Simulation summary

With r2SCAN+U, we obtain for PrCrTeO6 in P-31c (at 300 K) a frequency below which heat is carried in 100 nm grains (50%) of 87 cm-1 and a frequency below which heat is carried in 100 nm grains (90%) of 323 cm-1.
With r²SCAN, we obtain for monoclinic K₂Ti₄O₉ in C2/m (at 600 K) a frequency below which heat is carried in 100 nm grains (50%) of 115 cm-1 and a frequency below which heat is carried in 100 nm grains (90%) of 586 cm-1.
With r2SCAN+U, we obtain for MnTa2O6 in Pbcn (at 300 K) a frequency below which heat is carried in 100 nm grains (50%) of 72 cm-1 and a frequency below which heat is carried in 100 nm grains (90%) of 269 cm-1.
With r2SCAN+rVV10, we obtain for monoclinic TaSe₃ in P2₁/m (at 600 K) a frequency below which heat is carried in 100 nm grains (50%) of 51 cm-1 and a frequency below which heat is carried in 100 nm grains (90%) of 150 cm-1.
With r2SCAN+U, we obtain for monoclinic CaLaNiFeO₆ in Pc (at 600 K) a frequency below which heat is carried in 100 nm grains (50%) of 68 cm-1 and a frequency below which heat is carried in 100 nm grains (90%) of 429 cm-1.
With r²SCAN, we obtain for rhombohedral AgMnIn₄S₈ in R3m (at 300 K) a frequency below which heat is carried in 100 nm grains (50%) of 38 cm-1 and a frequency below which heat is carried in 100 nm grains (90%) of 122 cm-1.
With r2SCAN+U, we obtain for rhombohedral Ba₄Mn₃HfO₁₂ in R3̄m (at 300 K) a frequency below which heat is carried in 100 nm grains (50%) of 79 cm-1 and a frequency below which heat is carried in 100 nm grains (90%) of 303 cm-1.
Calculations on trigonal CoPt₂O₆ in P3̄1m (at 600 K) with r2SCAN+U yield a frequency below which heat is carried in 100 nm grains (50%) of 102 cm-1 and a frequency below which heat is carried in 100 nm grains (90%) of 212 cm-1.